Within r2SCAN, GdNi4RhH7 (F-43m, #216) is found to have a first-neighbor distance r(Ni–H) of 1.62 angstrom, a first-neighbor distance r(Rh–H) of 1.79 angstrom and a first-neighbor distance r(Gd–H) of 2.63 angstrom.
Within r2SCAN, NdB3O6 (C2/c) is found to have a first-neighbor distance r(B–O) of 1.33 angstrom and a first-neighbor distance r(Nd–O) of 2.38 angstrom.
Within r2SCAN, Ni6GaSe2 (I4mm) is found to have a first-neighbor distance r(Ni–Se) of 2.28 angstrom, a nearest-neighbour Ni–Ni distance of 2.50 angstrom and a first-neighbor distance r(Ni–Ga) of 2.51 angstrom.
Within r2SCAN, Li8TcO6 (R-3, #148) is found to have a first-neighbor distance r(Li–O) of 1.87 angstrom and a first-neighbor distance r(Tc–O) of 2.05 angstrom.